{"formula": "first-order saddle point on the gas-phase protolysis pathway from RuF5 + N2H4 to Ru(NH2NH)F4 + HF", "case": "S = 1/2 pathway", "xc": "ωB97X-D3(BJ)", "r(Ru–F) for the bond being broken [Å]": 2.05, "Mayer bond order of the scissile ruthenium–fluorine bond": 0.52, "r(H–N) for the bond being broken [Å]": 1.15, "Mayer bond order of the scissile hydrogen–nitrogen bond": 0.63, "interatomic distance R(Ru-N) of the incipient bond [Å]": 2.01, "Ru–N Mayer bond order (forming bond)": 1.35}
{"formula": "HfN", "sg": "No. 225", "case": "randomly distributed substitutional S on N sites, 24% of N sites, equivalent to 12.0 per 100 total lattice sites, no thermal vibrations, isotropic average", "xc": "PBEsol + Kubo-Greenwood", "remark": "not checked against measurements", "residual resistivity ρ_0 [μΩ-cm]": 45.3, "specific residual resistivity of the defects ρ_0/c [μΩ cm per % of sites]": 3.8}